Relaxed structures from a DFT study of the aqueous equilibrium [ReO3(OH)(H2O)] + C6H6O2 ⇌ [ReO3(C6H5O2)(H2O)] + H2O; ligand, in any protonation state: catecholate

They can include metastable forms and fragments. Learned potentials proposed many of the starting structures.

A dissolved species (6 C, 9 H, 7 O and 1 Re atoms, singlet), relaxed in B3LYP-D4 in a continuum of water:
23
pbc="F F F"
Re -2.59 0.708 0.601
O -0.671 1.13 0.583
C 0.522 0.507 0.492
C 1.104 -0.108 1.609
C 2.358 -0.719 1.507
C 3.035 -0.721 0.283
C 2.461 -0.114 -0.839
C 1.21 0.496 -0.741
O 0.594 1.103 -1.803
H 0.557 -0.093 2.554
H 2.803 -1.192 2.385
H 4.014 -1.196 0.195
H 2.978 -0.11 -1.803
O -3.093 2.346 0.473
O -3.938 -0.172 -0.033
O -2.685 0.37 2.285
O -2.078 0.736 -1.633
O -1.666 -1.427 0.387
H 1.113 0.995 -2.617
H -2.392 -0.034 -2.133
H -1.117 0.849 -1.839
H -1.799 -1.814 -0.495
H -0.719 -1.539 0.584

A dissolved species (6 C, 7 H, 6 O and 1 Re atoms, singlet), relaxed in B3LYP-D4 in a continuum of water:
20
pbc="F F F"
Re 1.481 -0.2 -2.186
O 0.514 -1.263 -0.834
C -0.365 -0.79 0.076
C -0.952 -1.58 1.066
C -1.845 -0.981 1.963
C -2.139 0.386 1.879
C -1.55 1.183 0.888
C -0.673 0.575 0.001
O -0.012 1.194 -1.037
H -0.707 -2.642 1.125
H -2.312 -1.591 2.739
H -2.834 0.84 2.589
H -1.765 2.25 0.804
O 0.326 -0.387 -3.446
O 2.184 1.335 -2.546
O 2.683 -1.362 -2.556
O 2.72 0.193 -0.225
H 0.09 2.157 -0.948
H 2.607 1.091 0.131
H 2.549 -0.409 0.519

A dissolved species (6 C, 5 H, 5 O and 1 Re atoms, singlet), relaxed in B3LYP-D4 in a continuum of water:
17
pbc="F F F"
Re 2.268 -0.556 -1.865
O 0.438 -0.773 -1.48
C -0.359 -0.35 -0.448
C -1.697 -0.723 -0.366
C -2.451 -0.269 0.723
C -1.865 0.54 1.703
C -0.518 0.916 1.611
C 0.229 0.467 0.527
O 1.539 0.749 0.28
H -2.128 -1.36 -1.139
H -3.502 -0.554 0.804
H -2.459 0.887 2.551
H -0.049 1.549 2.368
O 2.761 1.03 -2.289
O 3.367 -1.211 -0.726
O 2.421 -1.502 -3.279
H 2.005 1.16 1.026

A dissolved species (6 C, 7 H, 6 O and 1 Re atoms, singlet), relaxed in B3LYP-D4 in a continuum of water:
20
pbc="F F F"
Re -0.478 -0.511 -2.286
O 0.939 -0.847 -0.993
C 0.982 -0.147 0.162
C 1.933 -0.308 1.167
C 1.812 0.493 2.31
C 0.762 1.416 2.436
C -0.197 1.567 1.425
C -0.072 0.78 0.281
O -0.879 0.794 -0.791
H 2.738 -1.036 1.054
H 2.544 0.391 3.114
H 0.688 2.028 3.337
H -1.018 2.28 1.516
O 0.346 0.575 -3.317
O -2.255 -0.169 -2.786
O -1.682 -1.919 -0.77
O -0.213 -2.036 -3.021
H -1.111 -2.556 -0.308
H -2.142 -1.432 -0.066
H -2.697 0.638 -2.464

A dissolved species with 12 outer waters (6 C, 31 H, 18 O and 1 Re atoms, singlet), relaxed in B3LYP-D4 in a continuum of water:
56
pbc="F F F"
Re -1.275 -0.4 -2.728
O -2.241 -1.112 -1.136
C -2.601 -0.351 -0.085
C -3.14 -0.857 1.098
C -3.456 0.036 2.131
C -3.233 1.411 1.982
C -2.693 1.923 0.793
C -2.385 1.03 -0.226
O -1.835 1.349 -1.433
H -3.301 -1.931 1.202
H -3.88 -0.349 3.061
H -3.482 2.095 2.796
H -2.511 2.991 0.664
O -2.7 -0.172 -3.672
O -0.194 0.77 -3.436
O -0.693 -1.929 -3.244
O 0.365 -0.458 -1.187
H -1.48 2.334 -1.553
H 0.522 0.402 -0.716
H 0.234 -1.135 -0.463
O 2.473 -2.98 1.94
H 2.736 -2.044 2.151
H 3.174 -3.335 1.373
O 0.798 1.725 0.359
H 0.227 2.483 0.165
H 0.438 1.282 1.17
O -1.493 -4.197 1.584
H -0.792 -4.454 2.232
H -2.244 -3.905 2.122
O 1.326 -0.099 -5.711
H 0.795 0.179 -4.939
H 2.241 -0.046 -5.399
O 2.912 -0.35 2.44
H 1.988 -0.073 2.594
H 3.152 0.074 1.586
O 1.581 4.022 -2.083
H 1.966 3.139 -2.325
H 2.012 4.264 -1.25
O 2.489 1.54 -2.767
H 1.61 1.135 -2.908
H 2.813 1.182 -1.916
O 0.103 -2.1 0.852
H -0.575 -2.799 1.018
H 0.958 -2.489 1.149
O 0.701 -4.757 3.162
H 0.616 -4.553 4.106
H 1.366 -4.116 2.82
O -1.052 3.691 -1.767
H -0.062 3.813 -1.851
H -1.329 4.251 -1.025
O 0.054 0.139 2.409
H -0.813 0.326 2.803
H -0.063 -0.695 1.887
O 3.354 0.99 -0.047
H 4.028 1.673 0.092
H 2.49 1.434 0.129

A dissolved species with 12 outer waters (6 C, 31 H, 18 O and 1 Re atoms, singlet), relaxed in B3LYP-D4 in a continuum of water:
56
pbc="F F F"
Re 0.57 -2.195 -1.328
O -0.587 -3.197 -0.057
C -1.554 -2.623 0.684
C -2.269 -3.291 1.679
C -3.248 -2.588 2.394
C -3.501 -1.238 2.122
C -2.782 -0.564 1.124
C -1.816 -1.271 0.418
O -1.029 -0.757 -0.584
H -2.055 -4.342 1.884
H -3.815 -3.102 3.173
H -4.265 -0.7 2.687
H -2.971 0.486 0.897
O -0.399 -2.519 -2.717
O 1.382 -0.732 -1.785
O 1.787 -3.403 -1.383
O 1.338 -1.566 0.709
H -0.843 0.269 -0.482
H 2.297 -1.284 0.656
H 1.314 -2.287 1.406
O 0.7 0.907 1.958
H 0.799 -0.006 1.605
H 0.374 0.807 2.865
O 3.29 3.069 -1.08
H 3.145 4.026 -1.027
H 2.51 2.719 -1.579
O 1.518 -3.416 2.597
H 1.024 -3.185 3.398
H 2.465 -3.204 2.799
O -0.639 1.696 -0.236
H -1.539 2.103 -0.26
H -0.297 1.66 0.688
O -2.799 0.367 -2.689
H -2.235 -0.229 -2.167
H -2.166 0.884 -3.249
O -1.108 2.034 -4.101
H -1.553 2.864 -3.811
H -0.282 2.009 -3.568
O 3.314 1.764 1.351
H 3.27 2.271 0.505
H 2.381 1.588 1.605
O -3.117 2.484 -0.99
H -3.939 2.485 -0.476
H -3.146 1.671 -1.561
O 3.877 -0.786 0.767
H 3.768 0.19 0.955
H 4.396 -0.853 -0.049
O -2.498 4.23 -3.048
H -2.769 3.728 -2.244
H -1.915 4.933 -2.722
O 1.092 1.967 -2.324
H 0.468 2.043 -1.564
H 1.311 1.011 -2.297
O 4.148 -2.689 2.766
H 4.142 -1.964 2.098
H 4.461 -2.277 3.586

A dissolved species with 12 outer waters (6 C, 29 H, 17 O and 1 Re atoms, singlet), relaxed in B3LYP-D4 in a continuum of water:
53
pbc="F F F"
Re 1.411 -2.398 1.798
O -0.457 -2.904 1.809
C -1.513 -2.059 1.633
C -2.836 -2.482 1.6
C -3.832 -1.519 1.373
C -3.493 -0.173 1.182
C -2.156 0.248 1.228
C -1.175 -0.711 1.463
O 0.161 -0.506 1.547
H -3.078 -3.537 1.737
H -4.879 -1.827 1.344
H -4.278 0.564 1.001
H -1.882 1.295 1.087
O 2.138 -1.94 0.316
O 2.146 -1.507 3.077
O 1.929 -4.01 2.05
H 0.532 0.48 1.346
O 1.83 1.297 -1.47
H 1.292 0.477 -1.571
H 2.749 1.002 -1.254
O -0.032 -0.68 -1.738
H -0.772 -0.313 -1.229
H -0.11 -1.66 -1.611
O -3.25 -0.175 -3.482
H -3.609 0.593 -3.014
H -2.349 0.105 -3.782
O -0.614 -3.314 -1.466
H -0.509 -3.591 -0.543
H -1.568 -3.066 -1.558
O 4.295 0.484 -0.549
H 5.034 1.081 -0.743
H 4.118 0.598 0.415
O -0.646 0.306 -4.223
H -0.364 -0.139 -3.389
H -0.208 1.184 -4.161
O -0.587 3.779 1.586
H -0.863 4.239 0.777
H -1.415 3.442 1.966
O -3.178 -2.388 -1.813
H -3.448 -2.062 -0.938
H -3.179 -1.587 -2.393
O 1.1 1.72 1.067
H 1.322 1.7 0.094
H 0.481 2.479 1.231
O 0.911 2.612 -3.725
H 0.436 3.398 -3.417
H 1.311 2.22 -2.912
O 3.525 0.881 2.102
H 2.681 1.31 1.836
H 3.237 0.041 2.506
O 4.916 2.479 3.891
H 4.399 1.905 3.279
H 4.325 2.631 4.643

A dissolved species with 12 outer waters (6 C, 29 H, 17 O and 1 Re atoms, singlet), relaxed in B3LYP-D4 in a continuum of water:
53
pbc="F F F"
Re -2.327 -1.625 -1.626
O -4.027 -1.354 -0.767
C -4.224 -0.815 0.472
C -5.481 -0.653 1.044
C -5.554 -0.085 2.323
C -4.391 0.309 2.995
C -3.127 0.145 2.411
C -3.06 -0.424 1.143
O -1.942 -0.665 0.414
H -6.374 -0.966 0.5
H -6.53 0.051 2.794
H -4.464 0.754 3.99
H -2.217 0.452 2.925
O -1.392 -0.298 -2.202
O -1.279 -2.867 -1.063
O -3.04 -2.281 -3.036
H -0.998 -0.462 0.876
O 1.579 1.76 0.316
H 1.13 2.609 0.189
H 2.552 1.966 0.387
O 0.387 -3.063 1.253
H -0.154 -3.166 0.447
H 0.568 -2.1 1.275
O 0.254 -0.275 1.476
H 0.193 -0.227 2.472
H 0.756 0.51 1.143
O 4.183 -0.617 -5.355
H 3.724 0.019 -4.752
H 5.09 -0.673 -5.016
O -1.36 -2.857 3.404
H -2.207 -2.552 3.046
H -0.791 -3.006 2.61
O 4.95 2.28 -2.25
H 4.207 1.929 -2.799
H 5.096 3.184 -2.569
O 1.428 -0.015 -1.807
H 0.479 -0.144 -1.992
H 1.45 0.627 -1.06
O 0.02 -0.534 4.124
H -0.519 -1.351 4.006
H -0.564 0.107 4.588
O 4.233 2.171 0.384
H 4.513 2.995 0.81
H 4.516 2.256 -0.563
O 2.899 1.166 -3.708
H 2.348 1.804 -4.188
H 2.293 0.731 -3.045
O 4.078 0.259 -7.975
H 4.145 -0.019 -7.03
H 4.55 1.104 -8.016
O -1.565 1.364 5.419
H -1.537 1.292 6.387
H -2.502 1.251 5.195
